Computed values

## TaW2MoS8 [P1]
optPBE-vdW results
average DOS within approximately ±0.4 eV of the Fermi level: 0.263 states/eV per atom

## Fe2Nb2Sc2SiGe3 [Cm]
MACE-MPA-0 (machine-learned potential) results
arithmetic mean of the Voigt and Reuss shear moduli: 67.22 GPa
Young's modulus (Voigt–Reuss–Hill average): 172.4 GPa
ω_max(Γ) of the simulation cell: 397.7 cm-1
ScNbFeSi2–ScNbFeGe2 mixing energy (C2/m endmembers as reference): -28.31 meV per atom
Poisson's ratio (Voigt–Reuss–Hill average): 0.283
v_L (polycrystal): 5.807 km s⁻¹

## lithium aluminum diselenide (LiAlSe2) [I-42d], (110) slab, film thickness 4.1 Å
DFT (LDA) results
VBM depth below vacuum: 6.45 eV

## W4NbS10 [Cm]
GFN1-xTB (tight binding) results
average DOS within approximately ±0.4 eV of the Fermi level: 0.366 states/eV per atom

## Hf5Fe4Al [P4/mmm], (110) surface, 8.8 Å film
hybrid DFT (HSE06) results
remark: doubtful: it includes the strain energy of another functional's geometry
E_surf: 1.92 J/m^2

## Sn2CoCu4S7 [C2]
r2SCANh results
remark: not the ground state
largest on-site spin moment: 2.443 Bohr magnetons

## AgCsO [I4/mmm], Ni-on-Ag substitution, on 1 of 12 sublattice sites
DFT-PBEsol results
remark: doubtful
calculated largest energy gap near the Fermi level: 0.420 eV

## LuKO2 [P63/mmc], (11-20) slab, film thickness 8.4 Å
hybrid DFT (HSE06) results
calculated E_gap: 2.92 eV

## IrCs2F2Br4 [C2/m]
DFT (r2SCAN) results
largest on-site spin moment: 0.565 Bohr magnetons

## InGa2AlSb4 [Amm2], neutral Sb-on-In antisite, 32-atom cell, from the pure elements
hybrid DFT (HSE06) results
remark: doubtful: it includes the strain energy of another functional's geometry
ΔE_f: 2.06 eV

## Ni9Pt2Mn [P-3m1], (0001) slab, film thickness 6.2 Å
DFT (r2SCAN) results
average DOS within approximately ±0.2 eV of the Fermi level: 0.754 states/eV per atom
largest on-site spin moment: 3.750 Bohr magnetons

## RhIr3Y2 [R-3m]
WC results
average DOS within approximately ±0.4 eV of the Fermi level: 0.719 states/eV per atom